DFT results

We ran revM11 on AgGe₂P₃ (Cc, #9) (remark: doubtful) and found that its theoretical bandgap is 4.33 eV. We ran HSE06 on tetra-auricupride (AuCu) (ε = +1.6% along [110], all other strain components zero) (remark: doubtful) and found that its average vF is 11.02 10⁵ m/s. When ZnAlSbSe (R3m, #160) is calculated with r2SCAN, the atomic volume is 26.2 Å³/atom. When CoAg₂Cu₃Sn₆ (P3m1, #156) is calculated with rSCAN (remark: doubtful: it includes the strain energy of another functional's geometry), the formation enthalpy is 0.07 eV/atom. When La₂Pd₃CuGa₄ (P4̄m2, #115) is calculated with r2SCAN, the lattice parameter a is 4.406 angstrom, the lattice constant c is 9.979 angstrom, the calculated density is 8.053 g/cm3, the average nearest-neighbor distance ⟨dNN⟩ is 2.673 angstrom, the minimum distance from Cu to its nearest neighbors is 2.514 angstrom and the first-shell Cu bond distance (max.) is 2.514 angstrom. We ran r2SCAN on CaY₂Au₂AgIn₃ (Imm2, #44) and found that its atomic volume is 23.0 Å³/atom. We ran LDA on RuPtAg₂Al₄ (P4mm, #99) (remark: doubtful: it includes the strain energy of another functional's geometry) and found that its formation enthalpy is -0.49 eV/atom. We ran PBEsol on Hf4Mn (Ibam) and found that its first-shell Hf bond distance (max.) is 3.450 angstrom. When CrSiO3 (Pmma) is calculated with rev-vdW-DF2 (remark: not the ground state), the formation enthalpy is -2.28 eV/atom. We ran rev-vdW-DF2 on Mo3S2Se4 (Cm) (+2.25% biaxial strain in the (001) plane, other dimensions held) and found that its E_strain is 7.100 meV/atom and its half-trace of the in-plane stress tensor (compression negative) is 2.608 GPa. We ran PBEsol on Sr₃AsClBr₂ (P4/mmm, #123) and found that its static dielectric constant is 11.0. When Pt₃Rh₃Al₂ (Pmmm, #47) is calculated with r2SCAN, the calculated density is 13.86 g/cm3, the average nearest-neighbor distance ⟨dNN⟩ is 2.699 angstrom, the lattice parameter a is 3.797 angstrom, the lattice parameter b is 3.842 angstrom, the lattice constant c is 7.782 angstrom and the average distance from the Rh site to its 12 nearest neighbors is 2.714 angstrom.